First-principles data

| crystal | space group | theory | perceptual lightness L* | a* (CIELAB colour) | yellowness (b*) | chroma C* |
|---|---|---|---|---|---|---|
| CsCl-type LaTl | Pm-3m | r²SCAN | 83 | -3 | 8 | 9 |
| Ba$_{2}$Ca$_{3}$Rh$_{2}$ | C2/m | r²SCAN | 77 | 0.00 | 1 | 1 |
| ScMnPd2 | P4/mmm | r²SCAN | 73 | 3 | 5 | 5 |
| Sc4Pd3Ag | P4/mmm | r²SCAN | 70 | 9 | 24 | 25 |
| Tl4TeSe4 | C2/m | r2SCAN+rVV10 | 78 | 0.00 | -4 | 4 |
| Sr$_{2}$RhIrGe$_{2}$ | Ibam | r2SCAN+rVV10 | 72 | 2 | 17 | 17 |
| FeNi$_{2}$Pt | P4/mmm | r²SCAN | 86 | 1 | -1 | 1 |
| La$_{2}$AlGe$_{2}$ | C2/m | r²SCAN | 74 | 1 | 1 | 1 |
| Hf$_{3}$Bi | Cmcm | r²SCAN | 77 | 1 | 2 | 2 |
| ScHf$_{5}$ | P$\bar{6}$2m | r²SCAN | 79 | -6 | 1 | 6 |
| Pd$_{2}$Pt$_{8}$Cu | C2/m | r²SCAN | 89 | 0.00 | 3 | 3 |
| Ti$_{2}$CrIr | P4/mmm | r²SCAN | 80 | 3 | 0.00 | 3 |